Calculated properties

LAK gives Sn3Si3P8 (Pm) an electronic density of states near the Fermi level (within about 0.4 eV) of 0.100 states/eV per atom.
r2SCAN-L gives Be8HfZr3 (Fmmm) an electronic density of states near the Fermi level (within about 0.4 eV) of 0.641 states/eV per atom.